* Ir3 Zn1 [Pmmm, No. 47]: GGA-PBEsol theoretical band gap 0.00 eV